Calculated properties

## α-Al2O3 [R-3c], C on O's site next to Ge on Al's site, charge -1, C1 symmetry, atom: the defect's C, with 1 Ge and 3 Al as neighbours
r2SCAN results
on-site force constant (stiffest axis, with all other atoms held): 46.6 eV/Å²
on-site force constant (middle axis, with all other atoms held): 33.8 eV/Å²
on-site force constant (softest axis, with all other atoms held): 16.3 eV/Å²

## monoclinic ZrO₂ [P2₁/c], O–Ti complex (Oᵢ–Ti_Zr), charge 0, C1 symmetry, atom: the defect's O, with 1 O and 3 Zr as neighbours
r2SCAN results
remark: the structure may be metastable in r2SCAN
on-site force constant (stiffest axis, with all other atoms held): 26.6 eV/Å²
on-site force constant (middle axis, with all other atoms held): 13.6 eV/Å²
on-site force constant (softest axis, with all other atoms held): 8.62 eV/Å²

## 4H-SiC [P6₃mc], vacancy–N complex (V_Si–N_C), 4H polytype, charge -2, C1 but nearly Cs symmetry, atom: the defect's N, with 3 Si as neighbours
r2SCAN results
on-site force constant (stiffest axis, with all other atoms held): 30.7 eV/Å²
on-site force constant (middle axis, with all other atoms held): 30.0 eV/Å²
on-site force constant (softest axis, with all other atoms held): 10.5 eV/Å²

## Si, Na–B complex (Naᵢ–B_Si), charge 0, C3v symmetry, atom: the defect's Na, with 1 B and 9 Si as neighbours
r2SCAN results
on-site force constant (stiffest axis, with all other atoms held): 9.87 eV/Å²
on-site force constant (middle axis, with all other atoms held): 9.82 eV/Å²
on-site force constant (softest axis, with all other atoms held): 9.16 eV/Å²

## β-Si3N4 [P63/m], interstitial H next to interstitial O, charge +1, C1 symmetry, atom: the defect's O, with 1 H and 1 N as neighbours
r2SCAN results
on-site force constant (stiffest axis, with all other atoms held): 52.7 eV/Å²
on-site force constant (middle axis, with all other atoms held): 25.9 eV/Å²
on-site force constant (softest axis, with all other atoms held): 7.57 eV/Å²

## low quartz (SiO₂), Zr–C complex (Zr_Si–C_Si), charge 0, C1 symmetry, atom: the defect's C, with 4 O as neighbours
r2SCAN results
remark: the structure may be metastable in r2SCAN
on-site force constant (stiffest axis, with all other atoms held): 43.8 eV/Å²
on-site force constant (middle axis, with all other atoms held): 40.6 eV/Å²
on-site force constant (softest axis, with all other atoms held): 36.9 eV/Å²

## monoclinic HfO₂ [P2₁/c], N–Zr complex (Nᵢ–Zr_Hf), charge +3, C1 symmetry, atom: the defect's N, with 3 O, 1 Zr and 2 Hf as neighbours
r2SCAN results
remark: the structure may be metastable in r2SCAN
on-site force constant (stiffest axis, with all other atoms held): 42.9 eV/Å²
on-site force constant (middle axis, with all other atoms held): 26.0 eV/Å²
on-site force constant (softest axis, with all other atoms held): 21.6 eV/Å²

## GaAs, Si–Si complex (Si_Ga–Si_As), charge 0, C3v symmetry, atom: one of the defect's two Si, with 1 Si and 3 Ga as neighbours
r2SCAN results
on-site force constant (stiffest axis, with all other atoms held): 12.7 eV/Å²
on-site force constant (middle axis, with all other atoms held): 12.5 eV/Å²
on-site force constant (softest axis, with all other atoms held): 12.5 eV/Å²